[PET-OMat-S (machine-learned potential)] monoclinic ordered Cu2Al0.5In0.5S3 [Cm]: V/N = 19.4 Å³ per atom
[PBEsol] La2Ru2Ga2C, thin (100)-oriented layer, thickness ≈ 13 Å, indices referred to the ordered cell, Al substituted for the outermost Ga: D(E) averaged from about 0.2 eV below to about 0.2 eV above EF = 0.641 states/eV per atom
[SevenNet-0 (machine-learned potential)] monoclinic PdAu3Al [C2/m], (110) surface plane, 11.4 Å thick film: γ_surf = 0.96 J m⁻²
[r2SCAN] tetragonal KAuC2 [P4_2/mmc] (remark: doubtful): hole effective mass (harmonic mean over directions) = 0.667 m₀
[SCAN+rVV10] Al3Ga5As7Sb [Pm]: calculated VBM–CBM gap = 0.51 eV
[PBEsol] orthorhombic IrCuIn4 [Fmmm], nickel at the copper position, on 1 of 4 sublattice sites: unit-cell edge length a = 9.231 Å, cell parameter along the b axis = 9.178 Å, cell parameter along the c axis = 11.06 Å, average distance from the dopant site to its 10 nearest neighbors = 2.783 Å, change in cell volume per atom = -0.619 %
[HISS] tetragonal ScZr5Zn4 [P4/mmm], (110) surface plane, 9.2 Å thick film: work function Φ = 3.83 eV
[MACE-MPA-0 (machine-learned potential)] rhombohedral ordered Ta0.75Nb0.25C [R-3m]: elastic modulus C44 = 233.5 GPa, polycrystalline Poisson's ratio ν (Hill average) = 0.266
[PBEsol] tetragonal La2Au2Ga [P4/mbm] (remark: without LO-TO splitting): highest-frequency Γ mode without LO–TO splitting = 147 1/cm
[LDA] orthorhombic ordered Ga0.5Al0.5As [Imm2], (100) surface plane, 3.7 Å thick film (remark: doubtful): D(E) averaged from about 0.2 eV below to about 0.2 eV above EF = 0.360 states/eV per atom
[r2SCAN] cubic V15Al [Pm-3m], neutral boron interstitial defect, vanadium-rich, 32 atoms/cell: defect formation energy = 0.38 eV
[mBEEF] orthorhombic NbRhNi [Amm2], (010) surface plane, 3.6 Å thick film: D(E) averaged from about 0.2 eV below to about 0.2 eV above EF = 0.796 states/eV per atom
[HISS] EuGa4 [I4/mmm], (100) surface, 4.3 Å film: D(E) averaged from about 0.2 eV below to about 0.2 eV above EF = 0.359 states/eV per atom, spin polarization around the Fermi energy = 19.88 %, highest spin moment of any atom = 7.027 μB
[BLYP] Ag4Al3 [I4/mmm]: V/N = 18.2 Å³ per atom
[MS1] tetragonal MgZr2Sn [I4/mmm], (100) surface plane, 4.3 Å thick film (remark: doubtful: it includes the strain energy of another functional's geometry): γ_surf = 1.38 J m⁻²
[HSE06+D3(BJ)] hexagonal Nb2MoVS8 [P-6m2], selenium at the sulfur position (site 2 of 4), on 1 of 24 sublattice sites: substitution energy = 0.38 eV
[N12] trigonal SrMgAg2In2 [P-3m1], (10-10) surface plane, 12.3 Å thick film: work function Φ = 3.76 eV
[r2SCAN] triclinic ordered Sn0.1Ge0.2Si0.7 [P1], neutral germanium monovacancy (site 2 of 2), calculated in a cell of 30 atoms: average outward displacement of the defect's nearest neighbors = -0.344 Å, maximum displacement of a host atom from its unrelaxed position = 0.551 Å
[r2SCAN] orthorhombic TiNi2CuAl2 [Amm2], (010) surface plane, 8.5 Å thick film: mean nearest-neighbor separation = 2.480 Å, height difference between the highest and lowest nuclei in the film = 6.761 Å, minimum interatomic distance = 2.417 Å
[PBEsol] tetragonal Rh2PtNi [P4/mmm], iron at the platinum position, on 1 of 8 sublattice sites: unit-cell edge length a = 3.742 Å, cell parameter along the c axis = 3.753 Å, average distance from the dopant site to its 12 nearest neighbors = 2.608 Å, change in cell volume per atom = -0.841 %
[HSE06] zinc-blende beryllia, (110) surface plane, 8.1 Å thick film: γ_surf = 1.52 J m⁻²
[PBEsol] rhombohedral Na2CaSnBr6 [R3], magnesium at the sodium position (site 2 of 2), on 1 of 6 sublattice sites: cell spin magnetic moment = 1 μB
[HSE06] tetragonal Zr2Ni2GeSb [I-42d], (110) surface plane, 8.4 Å thick film (remark: doubtful: it includes the strain energy of another functional's geometry): γ_surf = 1.72 J m⁻²
[PBEsol] rhombohedral Al4Hf2ZrC6 [R3m]: D(E) averaged from about 0.4 eV below to about 0.4 eV above EF = 0.138 states/eV per atom